1. La$_{3}$Al$_{2}$ (Immm): r²SCAN mean Bader charge on lanthanum atoms 0.89 e, mean Bader charge on aluminum atoms -1.33 e
2. YPtCrO$_{6}$ (P$\bar{3}$1c): r²SCAN DOS at E$_{F}$ 0.40 per eV per atom
3. ordered Ga$_{0.75}$Al$_{0.25}$Se (P6$_{3}$mc): r2SCAN+rVV10 conduction-band effective mass 0.49 mₑ
4. Cu$_{8}$Zn$_{2}$Ga (Immm): r²SCAN d$_{NN}$(Cu–Cu) 2.48 Å, shortest Cu–Zn bond length 2.48 Å, shortest Cu–Ga bond length 2.52 Å
5. K$_{3}$LaTe$_{2}$O$_{9}$ (P6$_{3}$/mmc): r²SCAN pressure derivative of the band gap 74.9 meV/GPa, calculated V(dE_g/dV) -6.72 eV, calculated hydrostatic deformation potential of the lowest direct gap (dE/d ln V) -6.72 eV, hydrostatic bulk modulus 89.6 GPa
6. K$_{2}$PbCl$_{8}$ (C2/m): r2SCAN+rVV10 hole effective mass at 12 degrees from the direction perpendicular to the bc plane 10 mₑ, hole effective mass along the b axis 12 mₑ, hole effective mass at 12° from the c axis 23 mₑ
7. Cs2KInSb2 (Ibam): r2SCAN+rVV10 E_above_hull 0.0 meV atom⁻¹, E$_{coh}$ 2.42 eV/atom, density 4.37 g cm⁻³, formation energy E$_{f}$ calculated with spin–orbit coupling (SOC) -0.637 eV/atom
8. La$_{4}$CoRu$_{3}$Si$_{4}$ (P$\bar{4}$m2): r²SCAN 4d orbital population per Ru atom (occupied states) 7.4, barycentre of the filled part of the Ru 4d band referenced to the Fermi energy -2.61 eV, 3p orbital population per Si atom (occupied states) 2.8, barycentre of the filled part of the Si 3p band referenced to the Fermi energy -3.04 eV
9. Ti$_{5}$Ge$_{2}$As$_{2}$ (Cmce): r²SCAN real permittivity ε′ at 633 nm 1.5, ε″(633 nm) 15
10. Ba$_{2}$ZnBiSb (P2$_{1}$/m), Sb-121 Moessbauer spectrometry: r2SCAN+rVV10 Sb isomer shift δ (vs. InSb) 0.95 mm/s, quadrupole coupling eQV_zz at the Sb site -9.41 mm/s, antimony electric field gradient (V$_{zz}$) 21.5 ×10²¹ V/m², antimony electric field gradient (EFG) asymmetry parameter 0.42
11. Ba$_{2}$ZnS$_{3}$ (Pnma): r2SCAN+rVV10 zinc electric field gradient (V$_{zz}$) -3.44 ×10²¹ V/m², zinc electric field gradient (EFG) asymmetry parameter 0.16, abs(C$_{Q}$) for Zn 10.1 MHz, highest Zn NQR frequency 3.03 MHz
12. Mg$_{3}$Zn$_{3}$Ga (C2/m): r²SCAN gallium electric field gradient (V$_{zz}$) 6.90 ×10²¹ V/m², gallium electric field gradient (EFG) asymmetry parameter 0.37, abs(C$_{Q}$) for Ga 28.5 MHz, highest Ga NQR frequency 14.6 MHz
13. C11H12Cl4CuN2 (C2/c): r2SCAN+rVV10 magnetic moment on the copper atom 0.58 μB
14. Sc6RuTe2 (P-62m): r²SCAN colour parameter L* 71, CIELAB a* (+ red, − green) 10, CIE b* 0.00, C* 10
15. stibioclaudetite (SbAsO3) (P21/c): HSE06 calculated smallest valence-to-conduction band separation at the same k-point 4.59 eV, bandgap calculated with spin–orbit coupling (SOC) 4.47 eV, calculated minimum direct band gap with spin-orbit coupling 4.56 eV
16. La4Pt2Au5 (P2/m): r²SCAN calculated bandgap 0.00 eV
17. Mn$_{3}$Si$_{3}$O$_{10}$ (C2/c): r2SCAN+U shifted to the HSE06 gap refractive index in the long-wavelength limit 1.80, ε$_{∞}$ 3.25, n(589 nm) 1.85, long-wavelength refractive-index anisotropy 0.132, birefringence Δn at 589 nm 0.154, V$_{d}$ 19
18. Ca$_{2}$Ni$_{4}$RhGe$_{3}$ (P$\bar{4}$m2): r²SCAN 4p orbital population per Ge atom (occupied states) 3.3, barycentre of the filled part of the Ge 4p band referenced to the Fermi energy -3.45 eV
19. Tl$_{2}$Te$_{3}$ (C2/c): r2SCAN+rVV10 elastic constant C$_{46}$ 2.3 GPa
20. Li3Co(BO3)2 (P-1): r2SCAN+U average Bader volume per Li atom 3.0 Å³, average Bader volume per Co atom 9.6 Å³, average Bader volume per B atom 1.5 Å³, average Bader volume per O atom 15.8 Å³
21. Ti3GaC (Pmmn): r²SCAN average Bader volume per Ti atom 11.5 Å³, average Bader volume per Ga atom 22.5 Å³, average Bader volume per C atom 13.3 Å³
22. La2Ru2Zn (C2/c): r²SCAN calculated bandgap 0.00 eV
23. ScMgZr$_{2}$C (P4/mmm): r²SCAN ρλ along the worst axis 23.6 ×10⁻¹⁶ Ω m²
24. SrRhGe2Si (I4mm): r²SCAN colour parameter L* 77, CIELAB a* (+ red, − green) 9, CIE b* 11, C* 15